{"formula": "Sr2AuCu", "sg": "#225", "xc": "SevenNet-l3i5 (machine-learned potential)", "E_f [eV per atom]": -0.37}
{"formula": "LuNi4Au", "sg": "#216", "xc": "mBEEF", "E_f [eV per atom]": -0.41}
{"formula": "Cs3KAu2AsP", "sg": "#6", "xc": "r²SCAN+D4", "remark": "doubtful: it includes the strain energy of another functional's geometry", "E_f [eV per atom]": -0.56}
{"formula": "Ta2NbW3C3", "sg": "#156", "xc": "DFT-LDA", "E_f [eV per atom]": -0.39}
{"formula": "Pd3Cu", "sg": "#194", "xc": "PET-MAD-S 1.6 (machine-learned potential)", "E_f [eV per atom]": -0.06}
{"formula": "InPdAu6", "sg": "#139", "xc": "r2SCAN meta-GGA", "E_f [eV per atom]": -0.16}
{"formula": "CoSi2", "sg": "#140", "xc": "DFT-LDA", "E_f [eV per atom]": -0.50, "measured": "CoSi2 (Fm-3m): formation enthalpy = -24.6 kcal/mol (298 K)"}
{"formula": "RbSrIrH6", "sg": "#216", "xc": "DFT-LDA", "E_f [eV per atom]": -0.74}
{"formula": "Na2Ti2O5", "sg": "C2/m", "xc": "HSE06 hybrid DFT", "remark": "doubtful: it includes the strain energy of another functional's geometry", "E_f [eV per atom]": -2.75, "measured": "Na2Ti2O5 (phase not stated): formation enthalpy = -2539.7 kJ/mol, or -2.9247 eV/atom (298 K)"}
{"formula": "HfTi2C3", "sg": "#156", "xc": "HSE06 hybrid DFT", "E_f [eV per atom]": -0.30}
{"formula": "Au4ZnGe2", "sg": "#123", "xc": "vdW-DF3-opt2", "remark": "doubtful: it includes the strain energy of another functional's geometry", "E_f [eV per atom]": 0.02}
{"formula": "Rb2Mg2H4ClF", "sg": "#139", "xc": "DFT (PBEsol)", "E_f [eV per atom]": -0.99}
{"formula": "ZrW3B4", "sg": "#25", "xc": "GAM", "E_f [eV per atom]": -0.73}
{"formula": "Zr3BC3", "sg": "#123", "xc": "PET-OMAD-S (machine-learned potential)", "E_f [eV per atom]": -0.82}
{"formula": "TiSi5C6", "sg": "#156", "xc": "HSE06 hybrid DFT", "remark": "doubtful: it includes the strain energy of another functional's geometry", "E_f [eV per atom]": -0.25}
{"formula": "Zr4TiMoN6", "sg": "#156", "xc": "HSE06 hybrid DFT", "remark": "doubtful: it includes the strain energy of another functional's geometry", "E_f [eV per atom]": -1.51}